{"formula": "B8 MgTe", "case": "point defect Zn_Mg, in the growth limit that most favours this defect", "xc": "r²SCAN+rVV10 with HSE06 band edges", "formation energy with the Fermi level at midgap [eV]": 0.81}
{"formula": "orthorhombic GaVO4", "sg": "No. 63", "case": "point defect Si_Ga", "xc": "r²SCAN with HSE06 band edges", "remark": "further charges may be stable", "FWHM at 300 K of the luminescence from hole capture by a centre of charge 0 [eV]": 0.59}
{"formula": "monoclinic ordered Hg0.5Cd0.5O", "sg": "No. 12", "case": "point defect Cd_i", "xc": "DD-RSH-CAM", "remark": "further charges may be stable; The perfect crystal gains by a distortion that a defect or a carrier set off in the larger supercell, so it is probably unstable at 0 K, and these numbers are for the undistorted form", "(+/2+) defect level above the top of the valence band [eV]": 1.90, "(+/2+) defect level below the bottom of the conduction band [eV]": 0.97, "(0/+) defect level above the top of the valence band [eV]": 2.25, "donor ionization energy (0/+) [eV]": 0.62}
{"formula": "MgVCrO4", "sg": "No. 88", "case": "disordered solid solution", "xc": "r²SCAN+U", "atomic volume [Å^3/atom]": 10.5}
{"formula": "chalcopyrite CuGaSe2", "case": "point defect Se_i, in the growth limit that most favours this defect", "xc": "r²SCAN with HSE06 band edges", "formation energy with the Fermi level at midgap [eV]": 2.62}
{"formula": "tetragonal GeV4Se8", "sg": "No. 119", "xc": "r2SCAN", "magnetic moment per atom [Bohr magnetons per atom]": 0.59}
{"formula": "monoclinic Ba2CrO4", "sg": "No. 14", "case": "(001) surface, Ba-terminated, with O, pattern: 1 of 2 that end so beneath", "xc": "r²SCAN+U", "surface relaxation Δz of the outer Ba atoms (relative to the slab center, outward positive) [angstrom]": -0.17}
{"formula": "tetragonal BeNH", "sg": "No. 129", "xc": "r²SCAN+rVV10", "first-neighbor distance r(N–H) [angstrom]": 1.01, "first-neighbor distance r(Be–N) [angstrom]": 1.73}
{"formula": "diamond cubic Si", "sg": "No. 227", "case": "V_Si-V_Si", "xc": "HSE06", "(0/+) defect level above the top of the valence band [eV]": 0.14, "donor ionization energy (0/+) [eV]": 1.01, "acceptor ionization energy (-/0) [eV]": 0.81, "(-/0) defect level below the bottom of the conduction band [eV]": 0.33, "(2-/-) defect level above the top of the valence band [eV]": 0.94, "(2-/-) defect level below the bottom of the conduction band [eV]": 0.21}
{"formula": "triclinic C18H15CrNO3", "sg": "No. 2", "case": "self-trapped hole polaron", "xc": "r²SCAN+rVV10", "polaron binding energy [eV]": 0.26, "Et − Ev [eV]": 0.61, "lattice distortion energy [eV]": 0.35}
{"formula": "BeO", "case": "nitrogen interstitial migration, wurtzite, -1 charge state", "xc": "r2SCAN", "remark": "this method missed its lab check", "activation energy for 3D migration [eV]": 1.69}
{"formula": "CuMg4O5", "sg": "C2/m", "case": "(60-1) surface, ending in CuMg4O5 over CuMg4O5, from the bulk band edges", "xc": "HSE06", "electron affinity [eV]": 1.74}
{"formula": "monoclinic Be4(P2S6)3", "sg": "No. 12", "xc": "r²SCAN+rVV10", "exfoliation energy normalised by in-plane area [meV/Å²]": 16.0, "E_exfoliation [meV/atom]": 52, "single-layer ionization energy (IE) [eV]": 6.29, "1L electron affinity [eV]": 4.25, "layer thickness z_max − z_min from atomic coordinates [angstrom]": 4.32}
{"formula": "orthorhombic PtSi", "case": "Zn at infinite dilution", "xc": "r2SCAN", "remark": "it replaces Si", "enthalpy of solution at saturation [eV]": -0.51, "ΔV on adding the solute [Å³ per solute atom]": -0.8}
{"formula": "Cs2HfF6", "sg": "P-3m1", "case": "S on F's site, in the growth that favours it most", "xc": "r²SCAN with HSE06 band edges", "remark": "further charges may be stable", "formation energy with the Fermi level at midgap [eV]": 1.96}
{"formula": "tetragonal CuMg2InS4", "sg": "No. 121", "case": "point defect Zn_In", "xc": "HSE06", "remark": "further charges may be stable", "acceptor ionization energy (-/0) [eV]": 0.48, "(-/0) defect level below the bottom of the conduction band [eV]": 1.93}